Computed values

* Hf3 Se8 Ta1, 2D form: DFT-r2SCAN lattice constant a 3.699 Å, lattice constant b 12.84 Å, height between the outermost atoms 3.163 Å
* Al1 Li1 Se2 (I-42d): DFT-r2SCAN volume 23.2 Å³/atom
* Ag11 Sr3 (C2/m), point defect La<sub>Sr</sub> (16-fold site), sublattice concentration 1/6: DFT-PBEsol density of states within about 0.4 eV of the Fermi level 0.372 states/eV per atom
* Se1 Sn1 Te1 (C2/m), (100) face, slab thickness = 11.6 Å: DFT-PBEsol (remark: doubtful: the cell's symmetry or starting geometry may have kept it from a lower structure) density of states within about 0.2 eV of the Fermi level 0.442 states/eV per atom
* Al1 C1 Fe1 La2 (P4/mmm): DFT-HSE06 (remark: doubtful) bulk modulus 71 GPa
* Re2SSe2Te (P-1), sheet, 2 layers: HSE06+D3 mean distance to the nearest neighbour 2.429 Å, height between the outermost atoms 9.965 Å, mean spacing of the layers 6.561 Å
* cubic K2SiF6 (Fm-3m): BLYP (remark: doubtful) hole mass (harmonic mean over directions) 6.777 m_e
* BaMn3As3 (P63/m): DFT-HSE06 (remark: doubtful: it includes the strain energy of another functional's geometry) energy of formation -0.04 eV/atom
* HfPt2SSe5 (P3m1), P substituting for Se (site 5 of 5), 1 in 20: rVV10 density of states within about 0.4 eV of the Fermi level 0.170 states/eV per atom
* ordered Ba<sub>0.5</sub>Sr<sub>0.25</sub>Ca<sub>0.25</sub>O (P4/mmm): DFT (LDA) calculated band gap 1.82 eV
* CaH<sub>2</sub>O<sub>2</sub>-II, neutral point defect V<sub>O</sub> (4-fold site), supercell size: 40 atoms: DFT-HSE06 mean outward shift of the defect site's first shell of neighbours -1.164 Å, largest shift of a host atom 1.165 Å
* Ni1 Pt2 Ta1 (Pmmn), (100) face, slab thickness = 6.6 Å: DFT-HSE06 (remark: doubtful) work function 4.99 eV
* Cs2PdHgCl6 (I4/mmm), (100) surface, 3.7 Å film: DFT-PBEsol electron affinity 4.15 eV
* O1 Sn2 Ti6 (Fm-3m), (111) face, slab thickness = 19.1 Å: DFT-PBEsol surface energy 1.75 J/m2
* ordered Ba<sub>0.25</sub>Sr<sub>0.75</sub>ZrO<sub>3</sub> (Pm), neutral point defect V<sub>Sr</sub> (site 1 of 3), 40-atom supercell, elemental reference states: DFT-PBEsol defect formation energy 8.84 eV
* LuLi2Ag3 (P-3m1): AM05 density of states within about 0.4 eV of the Fermi level 0.485 states/eV per atom
* ordered Hg<sub>0.6</sub>Zn<sub>0.4</sub>Se<sub>0.2</sub>Te<sub>0.8</sub> (Imm2), (010) face, slab thickness = 8.9 Å: r2SCAN+D4 (remark: doubtful: it includes the strain energy of another functional's geometry) surface energy 0.29 J/m2
* Ca4AlSn3 (I4/mcm), (101) surface, 5.3 Å film: DFT-HSE06 (remark: doubtful: it includes the strain energy of another functional's geometry) surface energy 0.76 J/m2
* Ni1 Si2 Zr1 (Cmcm), (100) face, slab thickness = 9.2 Å: MACE-MPA-0 (machine-learned potential) surface energy 1.66 J/m2
* Mg3Pt2PdGa3 (P-62m), (10-10) surface, 12.0 Å film: DFT-HSE06 (remark: doubtful) density of states within about 0.2 eV of the Fermi level 0.299 states/eV per atom
* Ir4 Nb1 Si3 Y2 (P-4m2), point defect As<sub>Si</sub> (5-fold site), sublattice concentration 1/12: BEEF-vdW (remark: doubtful: it includes the strain energy of another functional's geometry) substitution energy 0.95 eV
* Sr2AgCu3P4 (P-4m2), neutral Cu vacancy (5-fold site), 30-atom cell: DFT-PBEsol density of states within about 0.4 eV of the Fermi level 0.369 states/eV per atom
* Pt5 Ru1 (P4/mmm), (110) face, slab thickness = 3.9 Å: DFT-r2SCAN work function 5.71 eV
* Ir2 U1 (Fd-3m), point defect Zr<sub>U</sub>, sublattice concentration 1/8: DFT-HSE06 (remark: doubtful: it includes the strain energy of another functional's geometry) substitution energy 0.14 eV